First-principles data

With r²SCAN+rVV10, we obtain for CrSbF6 in R-3 a conduction-band effective mass of 1.07 mₑ. Calculations on hexagonal intermetallic MnFe<sub>3</sub> in P6<sub>3</sub>/mmc, No. 194 with DFT-r2SCAN yield a unit cell dimension a of 5.303 Å, a c lattice constant of 4.283 Å, a theoretical density of 7.084 g cm⁻³ and a ⟨d<sub>NN</sub>⟩ of 2.542 Å. With RPA@r²SCAN, we obtain for tetragonal intermetallic TiAuAl in I4mm, No. 107 a formation energy from the elements of -0.43 eV per atom. Calculations on Pb6SSe5 in C2/m (-0.5% biaxial strain in the (100) plane) with DFT-r2SCAN yield a lowest zone-centre optic mode frequency (negative when imaginary) of 18.89 cm-1. Calculations on trigonal HgZn<sub>3</sub>Se<sub>2</sub>Te<sub>2</sub> in P3m1, No. 156 (+3% uniaxial strain along [11-20], other dimensions held) with DFT-r2SCAN yield an energy relative to the unstrained structure of 5.642 meV per atom and a uniaxial stress σ (positive in tension) of 2.157 GPa. With HSE06+D3(BJ), we obtain for triclinic TiZr<sub>2</sub>Se<sub>3</sub>S<sub>3</sub> in P1, No. 1 (on the lattice of HfZr2Se3S3) a calculated bandgap of 0.83 eV. Calculations on tetragonal In<sub>2</sub>Al<sub>2</sub>P<sub>3</sub>As in P-4m2, No. 115 (-1.5% uniaxial strain along [110]) with DFT-HSE06 yield a calculated bandgap of 1.85 eV. Calculations on hexagonal Nb<sub>4</sub>AlSiN<sub>2</sub> in P-6m2, No. 187 with DFT-PBEsol yield an electrical resistivity at 300 K of 58.9 μΩ·cm. With TPSS, we obtain for trigonal MoSn<sub>3</sub>S<sub>7</sub>Se in P3m1, No. 156 (remark: doubtful: it includes the strain energy of another functional's geometry) a formation energy from the elements of -0.37 eV per atom. With DFT-r2SCAN, we obtain for AlLiSe2 in P-3m1, no. 164 a theoretical density of 4.275 g cm⁻³, a ⟨d<sub>NN</sub>⟩ of 2.611 Å, a unit cell dimension a of 3.686 Å, a c lattice constant of 6.334 Å and a mean Se-site bond distance (CN = 6) of 2.655 Å. Calculations on Pd10ZnHg in C2/m with DFT-PBEsol yield a longitudinal wave speed c<sub>L</sub> in a polycrystal of 4.558 km/s, a transverse elastic wave velocity in the polycrystal of 2.059 km/s and an elastic-constant Debye temperature T<sub>D</sub> of 281.5 K. With DFT-PBEsol, we obtain for tetragonal calcium silver gallium sulfide CaAg<sub>2</sub>GaS<sub>4</sub> in I-42m, No. 121 a lowest zone-centre optic mode frequency (negative when imaginary) of 14.32 cm-1.